First-principles data

## SrPt2CuGa (I-4m2)
DFT-PBEsol results
formation energy: -0.57 eV/atom

## tetragonal Sr8Ag (I4/mmm)
PET-OMat-S (machine-learned potential) results
formation energy: 0.01 eV/atom

## monoclinic Sc6TeSSe (Cm)
PET-MAD-S 1.6 (machine-learned potential) results
formation energy: -1.11 eV/atom

## monoclinic YSc2AlInN5 (C2/m)
SevenNet-0 (machine-learned potential) results
formation energy: -1.25 eV/atom

## monoclinic In2AlGa3Se6 (Cm)
rev-vdW-DF2 results
formation energy: -0.54 eV/atom

## Mg4Pt2Ag (R-3m)
DFT (r2SCAN) results
formation energy: -0.64 eV/atom

## cubic Nb2VW (Fm-3m)
hybrid DFT (HSE06) results
remark: doubtful: it includes the strain energy of another functional's geometry
formation energy: 0.02 eV/atom

## monoclinic AlNbO4 (P2/c)
DFT (r2SCAN) results
formation energy: -3.08 eV/atom